Simulation summary

We ran B3LYP-D4/C-PCM with 12 explicit outer waters on [Pd(C<sub>2</sub>H<sub>4</sub>NO<sub>2</sub>)<sub>2</sub>] dissolved in water (square planar, singlet, ligand bound by 2 amine N and 2 carboxyl O; ligand, in any protonation state: glycinate) and found that its Pd–O(ligand carboxyl) bond distance (mean) is 2.022 Å, its average Pd–N(amino) bond distance is 2.053 Å, its number of solute–H···OH₂ hydrogen bonds to the outer waters is 3 and its number of solute–outer water hydrogen bonds with the solute as acceptor is 6.